{"compound": "AlCu₄GaScTi", "space_group": "P4/mmm, #123", "system": "germanium incorporated on the aluminum sublattice, 1 in every 4 substituted", "method": "HSE06", "near-Fermi-level density of states (DOS, window half-width ≈ 0.4 eV) [states/eV per atom]": 0.235}
{"compound": "BaGe₃Pd(100)", "space_group": "I4mm, #107", "system": "slab thickness = 6.8 Å", "method": "optB88-vdW", "work function Φ [eV]": 3.75}
{"compound": "TiSn2S6", "system": "sheet", "method": "PBEsol+DMFT", "maximum dynamically screened moment of a d shell in the paramagnetic state [μB]": 0.035, "largest instantaneous d-shell magnetic moment [μB]": 1.337}
{"compound": "Sc4Au2AgGa", "space_group": "R-3m", "system": "(11-20) surface, 11.9 Å film", "method": "HSE06", "remark": "doubtful: it includes the strain energy of another functional's geometry", "E_surf [J/m²]": 1.22}
{"compound": "BeCd₃Se₄", "space_group": "P-43m, #215", "method": "PBEsol", "volume per atom [Å3/atom]": 24.9}
{"compound": "La4O", "space_group": "R-3m", "method": "HSE12s", "near-Fermi-level density of states (DOS, window half-width ≈ 0.4 eV) [states/eV per atom]": 0.866}
{"compound": "Fe₄HfTa", "space_group": "F-43m, #216", "system": "neutral tantalum vacancy, 24-atom cell, chemical potentials of the pure elements", "method": "r2SCAN", "E_form [eV]": 2.99}
{"compound": "La2RhAl4Ge2", "space_group": "C2/m", "system": "neutral La-on-Al antisite, 36-atom cell", "method": "HISS", "near-Fermi-level density of states (DOS, window half-width ≈ 0.4 eV) [states/eV per atom]": 0.308}